Calculated properties

transition-state theory on HSE06-D3(BJ)//r2SCAN+rVV10 predicts that tetrakis(dimethylamido)hafnium adsorbed on a full inhibitor layer of aniline (bound by aniline → C6H6N* + H*; 1.4 per nm²) on dried amorphous SiO2, with strained, exposed Si and 1.4 free OH per nm² (1.45 nm² cell, gas at 10 Pa) (remark: not checked against measurements; one patch of a glass that a learned potential made; the slab has a lower form; with estimated vibrations) has a log10 of the equilibrium fractional coverage by the intact molecule at 250 °C, ignoring reactions of -1.6. transition-state theory on r2SCAN+rVV10 gives dicobalt hexacarbonyl tert-butylacetylene adsorbed on a full inhibitor layer of aniline (bound by aniline → C6H6N* + ½ H2; 4.5 per nm²) on pristine TiN(100) (1.78 nm² cell, gas at 10 Pa) (remark: not checked against measurements; with estimated vibrations) a log10 of the equilibrium fractional coverage by the intact molecule at 250 °C, ignoring reactions of -9.9. transition-state theory on r2SCAN+rVV10 predicts that HfCl4 adsorbed on a full inhibitor layer of 1-hexene (bound by BuCHCH2 → C6H11* + ½ H2; 4.4 per nm²) on clean Ru(0001) (1.57 nm² cell, gas at 10 Pa) (remark: not checked against measurements; with estimated vibrations) has a log10 of the equilibrium fractional coverage by the intact molecule at 250 °C, ignoring reactions of -8.6. transition-state theory on optB88-vdW//r2SCAN+rVV10 predicts that tetrakis(dimethylamido)hafnium adsorbed on a full inhibitor layer of diethyl disulfide (bound by Et2S2 → 2 C2H5S*; 2.7 per nm²), less one molecule per cell, on clean W(110) (1.48 nm² cell, gas at 10 Pa) (remark: not checked against measurements; with estimated vibrations) has a log10 of the equilibrium fractional coverage by the intact molecule at 250 °C, ignoring reactions of -5.2. transition-state theory on rev-vdW-DF2//r2SCAN+rVV10 gives H2 adsorbed on surface product of (t-BuN)2Mo(NMe2)2 + O-H* → O-Mo(N-t-Bu)2(NMe2)* + NHMe2 on a-HfO2 with 6.7 OH sites per square nanometer (2.39 nm² cell, gas at 10 Pa) (remark: not checked against measurements; one patch of a glass that a learned potential made; the reference surface relaxed to a lower form) a log10 of the equilibrium fractional coverage by the intact molecule at 250 °C, ignoring reactions of -7.6. transition-state theory on r2SCAN+rVV10 gives (benzene)(1,3-cyclohexadiene)ruthenium adsorbed on a full inhibitor layer of butanethiol (bound by BuSH → C4H9S* + ½ H2; 6.1 per nm²), less one molecule per cell, on clean Cu(111) (1.48 nm² cell, gas at 10 Pa) (remark: not checked against measurements; with estimated vibrations) a log10 of the equilibrium fractional coverage by the intact molecule at 250 °C, ignoring reactions of -8.9.